Calculated properties

r2SCAN predicts that V_Si near the Al2O3/4H-SiC(0001) interface (1.4 Å into the 4H-SiC from interface 2, the C face, (000-1), of 4H-SiC against Al2O3, at a site bonded to 4 C, Fermi level at the VBM of 4H-SiC, against Si) (remark: one site in one model; the defect moves or rebonds away from this site; includes a wider rearrangement of the stack; not converged with the cell's size; not checked against measurements) has a formation energy for a defect charge of +2 of -0.96 eV.